Calculations on an F atom (bonded to Si of the surface) of adsorbed atomic F on SiO2 (amorphous, Si-CH3 coverage 4.1 nm⁻²) (coverage 0.69 per nm²) with r2SCAN on r2SCAN+rVV10 geometries (remark: one small patch, and a learned potential made the glass; at best metastable, as a reacted form is lower) yield a F Bader charge (ground state) of -0.83 e, a Bader charge of F with the core hole (hole charge included) of -0.01 e and an adsorbate's uptake of Bader electrons in response to core ionisation (overstates the charge transfer) of 0.18. With r2SCAN ΔSCF on r2SCAN+rVV10 geometries, we obtain for a C atom (in C4H12GaN2; bonded to 3 H and N; one of 4 alike) of the adsorbed product of the step O-H* + Ga(NMe2)3 → O-Ga(NMe2)2* + HNMe2 on hydroxylated monoclinic HfO2(-111) surface (2.3 terminal OH/nm², 2.3 bridging OH/nm²) (coverage 0.76 per nm²) (remark: its lab check passed, but had no case like this; the product may have lower forms) a BE(C 1s) relative to E_vac of the surface prior to adsorption (single-line experimental calibration) of 290.50 eV.